DFT results

Within r2SCAN+rVV10, Rb2GdLuO4 (P2/m, No. 10) is found to have a density of 7.04 g/cm³, an energy above competing phases of 8 meV/atom and a cohesive energy of 5.71 eV/atom.
Within r2SCAN+rVV10, K8FeSb7S16 (P-1, No. 2) is found to have a density of 3.15 g/cm³, an energy above competing phases of 22 meV/atom and a cohesive energy of 3.40 eV/atom.
Within r2SCAN+rVV10, 1T-ZrS2 is found to have a density of 3.76 g/cm³, an energy above competing phases of -55 meV/atom and a cohesive energy of 5.82 eV/atom. When it is measured, the density is 3.87 g/cm³ (hexagonal) and the cohesive energy is 5.98 eV per atom (heats of formation).
Ag2HgGeTe4 (P-42m, No. 111) was studied in r2SCAN+rVV10, where its density equals 6.53 g/cm³, its energy above competing phases equals 41 meV/atom, its cohesive energy equals 2.70 eV/atom and its states at Fermi level equals 0.17 per eV per atom.
Within r²SCAN, GdHf3Ti8O23F (P1, No. 1) is found to have a density of 5.76 g/cm³, an energy above competing phases of 36 meV/atom and a cohesive energy of 7.00 eV/atom.
CaRu2Ge2 (I4/mmm, No. 139) was studied in r²SCAN, where its density equals 7.13 g/cm³, its energy above competing phases equals -78 meV/atom, its cohesive energy equals 5.05 eV/atom and its states at Fermi level equals 0.38 per eV per atom.
B9C2N9 (R3m, No. 160) was studied in r2SCAN+rVV10, where its density equals 3.51 g/cm³ and its cohesive energy equals 6.97 eV/atom.
Within r2SCAN+rVV10, Ca2PtTiO6 (P21/c, No. 14) is found to have a density of 6.19 g/cm³, an energy above competing phases of 18 meV/atom and a cohesive energy of 5.90 eV/atom.
Mn3Al2Te6 (P-31c, No. 163) was studied in r²SCAN, where its density equals 5.21 g/cm³, its energy above competing phases equals 162 meV/atom, its cohesive energy equals 3.20 eV/atom and its states at Fermi level equals 0.22 per eV per atom.
KTbS2 (R-3m, No. 166) was studied in B3LYP, where its density equals 4.02 g/cm³.
Within r²SCAN, Zr2TaN4 (C2/m, No. 12) is found to have a density of 7.87 g/cm³, a cohesive energy of 7.12 eV/atom and a states at Fermi level of 0.152 per eV per atom.
Within r²SCAN, Ir5Si4 (P4/m, No. 83) is found to have a density of 14.42 g/cm³, an energy above competing phases of 271 meV/atom, a cohesive energy of 6.46 eV/atom and a states at Fermi level of 0.30 per eV per atom.
Within r²SCAN, Na2GaAlO4 (P2/m, No. 10) is found to have a density of 4.37 g/cm³, an energy above competing phases of 31 meV/atom and a cohesive energy of 4.90 eV/atom.
PdCrO2 delafossite was studied in r²SCAN, where its density equals 7.08 g/cm³, its energy above competing phases equals -24 meV/atom, its cohesive energy equals 5.01 eV/atom and its states at Fermi level equals 0.13 per eV per atom.
Within r²SCAN, MnAg3Sn4 (P-3m1) is found to have a density of 7.84 g/cm³, an energy above competing phases of 95 meV/atom, a cohesive energy of 3.03 eV/atom and a states at Fermi level of 0.38 per eV per atom.
CuHgBe2GaTe5 (C2221) was studied in r2SCAN+rVV10, where its density equals 6.19 g/cm³, its energy above competing phases equals 33 meV/atom and its cohesive energy equals 3.12 eV/atom.
Ni18Rh2O21 (C2/m, No. 12) was studied in r2SCAN+U, where its density equals 6.86 g/cm³ and its energy above competing phases equals 33 meV/atom.
Co2AlB2 (Cmmm, No. 65) was studied in r²SCAN, where its density equals 6.25 g/cm³, its energy above competing phases equals 69 meV/atom, its cohesive energy equals 5.35 eV/atom and its states at Fermi level equals 0.36 per eV per atom.
Mg5Zn4O9 (Cmc21) was studied in r²SCAN, where its density equals 4.12 g/cm³, its energy above competing phases equals 59 meV/atom and its cohesive energy equals 4.54 eV/atom.
NbMo2O8 (C2/m) was studied in r2SCAN+rVV10, where its density equals 4.10 g/cm³, its energy above competing phases equals 91 meV/atom, its cohesive energy equals 6.07 eV/atom and its states at Fermi level equals 0.29 per eV per atom.
LiMg3Ir2GaGe (P-3m1) was studied in r2SCAN+rVV10, where its density equals 7.52 g/cm³, its energy above competing phases equals 38 meV/atom, its cohesive energy equals 4.12 eV/atom and its states at Fermi level equals 0.48 per eV per atom.
Within r²SCAN, Ni3Ga2Al (P212121, No. 19) is found to have a density of 7.82 g/cm³, an energy above competing phases of 16 meV/atom, a cohesive energy of 4.35 eV/atom and a states at Fermi level of 0.32 per eV per atom.
Within optB86b-vdW, antifluorite Li2Te is found to have a density of 3.43 g/cm³ and an energy above competing phases of -212 meV/atom. As measured, it has a density of 3.39 g/cm³ (fluorite, X-ray).
Within r²SCAN, BiV3O9 (C2/m, No. 12) is found to have a density of 5.04 g/cm³, an energy above competing phases of 40 meV/atom and a cohesive energy of 5.49 eV/atom.
SrPdTe (P213, No. 198) was studied in r²SCAN, where its density equals 6.37 g/cm³, its energy above competing phases equals 181 meV/atom and its cohesive energy equals 3.90 eV/atom.
Within HSE06, SrMn11SeS11 (Cm, No. 8) is found to have a density of 4.17 g/cm³ and an energy above competing phases of 79 meV/atom.
K3GaSiO5 (Pna21, No. 33) was studied in r²SCAN, where its density equals 3.08 g/cm³, its energy above competing phases equals 24 meV/atom and its cohesive energy equals 4.74 eV/atom.
Zr24IrO47 (P1, No. 1) was studied in PBEsol, where its density equals 6.16 g/cm³ and its energy above competing phases equals 71 meV/atom.
zinc-blende InAs (F-43m, No. 216) was studied in r2SCAN+rVV10, where its density equals 5.60 g/cm³, its energy above competing phases equals -273 meV/atom and its cohesive energy equals 3.21 eV/atom. Experiment gives InAs (F-43m) a density of 5.68 g/cm³ (300 K) and a cohesive energy of 549 kJ/mol (zinc blende).
Within r²SCAN, Nb4FeGa (P4/mcc) is found to have a density of 8.29 g/cm³, an energy above competing phases of 83 meV/atom, a cohesive energy of 5.65 eV/atom and a states at Fermi level of 0.87 per eV per atom.
Within r²SCAN, Sc3SiB5 (Cmcm, No. 63) is found to have a density of 3.63 g/cm³, an energy above competing phases of 114 meV/atom, a cohesive energy of 6.04 eV/atom and a states at Fermi level of 0.37 per eV per atom.
Y(BF4)3 (R3c, No. 161) was studied in r²SCAN, where its density equals 2.69 g/cm³, its energy above competing phases equals 24 meV/atom and its cohesive energy equals 5.47 eV/atom.